{"compound": "B11 TiAu", "space_group": "P4/nmm", "system": "Bi_Au, Bi doping level: 6.25%", "method": "DFT (r2SCAN)", "D(E) averaged from about 0.4 eV below to about 0.4 eV above E_F [states/eV per atom]": 0.537}
{"compound": "HfTi4Te10 (hafnium titanium telluride)", "space_group": "P-3m1", "system": "V_Ti[0] (site 1 of 2), supercell size: 45 atoms", "method": "optB88-vdW", "D(E) averaged from about 0.4 eV below to about 0.4 eV above E_F [states/eV per atom]": 0.542}
{"compound": "La2Au4Ga3Sb", "space_group": "P-4m2", "method": "r2SCAN+SOC", "D(E) averaged from about 0.4 eV below to about 0.4 eV above E_F [states/eV per atom]": 0.449}
{"compound": "Ti6Ga2N (titanium gallium nitride)", "space_group": "P4/mmm", "method": "HISS", "D(E) averaged from about 0.4 eV below to about 0.4 eV above E_F [states/eV per atom]": 0.672}